Computed values

crystal; symmetry; system; method; result
rhombohedral Ga₃Al₂P₄Sb; R3m; -1.5% biaxial strain in the (11-20) plane; r²SCAN; "median photon energy hν for optical transitions 4.738 eV; energy difference ΔE with respect to the unstrained lattice 5.559 meV/atom; half-trace of the in-plane stress tensor (compression negative) -2.659 GPa"
hexagonal YPd₂Al; P6₃/mmc; -; HSE; "C33 147.8 GPa; C44 36.11 GPa; Hill-averaged Poisson ratio 0.360; longitudinal wave velocity of the polycrystalline aggregate 4.579 km/s; polycrystalline transverse sound velocity 2.139 km/s; Debye temperature derived from elastic moduli 269.8 K"